Simulation summary

BaxSr1−xCu2O2 (x = 0.25) [I41/amd, #141], random solid solution | r2SCAN meta-GGA | average Ba–O bond length 2.78 angstrom | average Sr–O bond length 2.64 angstrom
Cu2ZnSiSe2S2 [C2, #5], Al replacing Zn (AlZn), in the growth limit that most favours this defect | r²SCAN with HSE06 band edges (remark: further charges may be stable) | defect formation energy ΔHD,q (q = +1, EF = EV) -0.09 eV | defect formation energy ΔHD,q (q = -1, EF = EV) 3.84 eV